Simulation summary

tetragonal CaAu<sub>4</sub>Cd<sub>2</sub> in I4/mmm by r²SCAN -> magnetic moment 0.0 μB per atom
orthorhombic Na<sub>2</sub>SrCl<sub>4</sub> in Cmc2<sub>1</sub> by r²SCAN -> magnetic moment 0.0 μB per atom
rhombohedral Mn<sub>3</sub>TeO<sub>6</sub> in R-3 by r²SCANh -> magnetic moment 0.0 μB per atom
rhombohedral Sr<sub>2</sub>Mg<sub>16</sub>In in R3m by r²SCAN -> magnetic moment 0.0 μB per atom